| compound | symmetry | system | lab value | theory | remark | result |
|---|---|---|---|---|---|---|
| α-CoSO$_{4}$ | - | - | ordered moment 3.3 μB (α, for Co, 4.2 K) | PBEsol+U | - | maximum spin magnetic moment on a single atom 2.751 Bohr magnetons |
| CdPtH6 | R-3 | - | - | PBEsol | doubtful | hole effective mass (harmonic mean over directions) 0.385 mₑ |
| hexagonal WO3 | P6/mmm | - | WO3 (P21/c): smallest direct gap 3.5 eV (direct optical gap, photoelectrochemical) | HSE06@PBE | - | calculated minimum direct band gap 2.966 eV |
| Sr$_{2}$FeNbO$_{6}$ | P4/mmm | - | - | r2SCAN | - | length of lattice vector a 3.965 Å; unit-cell parameter c 8.056 Å; density 5.507 g/cm^3; average nearest-neighbor distance ⟨d$_{NN}$⟩ 2.109 Å |
| 2H-WSSe | P63mc | +4.5% shear strain between [1-100] and [11-20] | - | PET-MAD-S 1.6+D3(BJ) (machine-learned potential) | - | lowest optical phonon frequency at Γ (imaginary shown as negative) 15.43 cm⁻¹ |
| Mg$_{2}$AuAg | Fm$\bar{3}$m | (111) biaxial strain, ε = +3% | - | revPBE | - | volume per atom 20 A^3/atom |
| ZrSiC$_{2}$ | P6$_{3}$mc | - | - | PBE | - | volume per atom 14 A^3/atom |
| NiCuAl$_{2}$ | P2/m | - | - | PET-OMat-S (machine-learned potential) | - | isotropic shear modulus μ (Hill approximation) 50.99 GPa; Hill-averaged Young's modulus 135.4 GPa; ν$_{H}$ 0.328; longitudinal sound speed in the polycrystalline material 5.947 km s⁻¹; v$_{t}$ (polycrystal) 3.008 km s⁻¹; Debye characteristic temperature from elastic data 427.2 K |